{"formula": "AgCuPdSb (silver copper palladium antimonide)", "sg": "F4̄3m", "xc": "PET-MAD-S 1.6 (machine-learned potential)", "elastic stiffness coefficient c11 [GPa]": 77.31, "elastic stiffness coefficient c12 [GPa]": 103.4, "elastic stiffness coefficient c44 [GPa]": 9.02}
{"formula": "Ga₂AlInO₆ (gallium aluminum indium oxide)", "sg": "R3", "case": "-3% biaxial strain in the (0001) plane", "xc": "DFT (PBE)", "(0001) out-of-plane strain [%]": 2.228}